a parallel bilayer of MoSi2N4 midway between AbBcBbA BcCaCcB and AbBcBbA CaAbAaC stacking, under a vertical pressure of 2 GPa, sites lettered from the bottom, anions in capitals by r2SCAN+rVV10 (remark: not checked against measurements) → energy (enthalpy) relative to AbBcBbA BcCaCcB stacking 19.39 meV per unit cell, perpendicular distance between facing atomic planes of neighbouring layers 2.916 Å